Computed values

| compound | system | method | remark | Bader charge of Ti (ground state) [e] | Bader charge of Ti (with the core hole, counting its charge) [e] |
|---|---|---|---|---|---|
| bare TiN (100) substrate | surface Ti atom (bonded to 5 N, and to S of the adsorbate; level with the adsorbate-free surface's top heavy atom; one of 2 alike) beside reacted SF4 (split into FS (on Ti) and 3 × F (on Ti)), surface coverage 0.86 nm⁻² | r2SCAN on r2SCAN+rVV10 geometries | other products may be lower | 1.86 | 1.49 |
| hydroxylated anatase TiO2(001) surface (4.7 terminal OH/nm²) | surface Ti atom (bonded to 5 O, and to O of the adsorbate; 1.5 Å below the adsorbate-free surface's top heavy atom) beside the adsorbed product of the step O-Ti(OMe)3* + H2O → O-Ti(OH)(OMe)2* + MeOH (earlier: Ti(OMe)4 monomer binds at O-H and loses OMe as MeOH), surface coverage 0.78 nm⁻² | r2SCAN on r2SCAN+rVV10 geometries | the real surface's full reconstruction is left out; the product may have lower forms | 2.34 | 2.12 |